First-principles data

(110)-oriented TiTaMoAl surface (P4mm), 9.2 Å film
functional: r2SCAN+SOC
calculated band gap: 0.00 eV

(100)-oriented CsNa2CuS2 surface (I4/mmm), 9.9 Å film
functional: HSE12
calculated band gap: 2.83 eV

Co2Ag3Al3 (Cm)
functional: DFT-HSE06
calculated band gap: 0.00 eV

Co2Pd2Ni5, (100)-oriented slab, about 10 Å thick (on the ordered crystal's own axes)
functional: DFT-HSE06
calculated band gap: 0.00 eV